Simulation summary

FeLa<sub>2</sub>S<sub>4</sub> [P2/c] by r2SCAN+rVV10 -> volume 24.5 Å³/atom
N<sub>6</sub>P<sub>3</sub>Ti [P-62c] by r2SCAN+rVV10 -> net moment 0.00 μB/atom